Computed values

gaseous InH2(OH), name: dihydrido(hydroxo)indium
functional: binary-encounter-Bethe (BEB) theory on Hartree-Fock orbitals with an ωB97M-V threshold
remark: not checked against measurements
peak total electron-impact ionization cross section: 6.53 Å²
electron energy at the peak of the ionization cross section: 84 eV

gaseous HfCl4(C2H4), name: tetrachloro(ethylene)hafnium
functional: binary-encounter-Bethe (BEB) theory on Hartree-Fock orbitals with an ωB97M-V threshold
remark: not checked against measurements; Hartree-Fock's electronic state may differ from DFT's
peak total electron-impact ionization cross section: 20.1 Å²
electron energy at the peak of the ionization cross section: 73 eV